{"formula": "Ta6Nb5Pt", "sg": "Immm", "xc": "r2SCAN meta-GGA", "width of the hyperbolic frequency range [eV]": 0.00, "mean imaginary dielectric constant ε₂ due to interband transitions at wavelengths of 800 to 2500 nm": 48}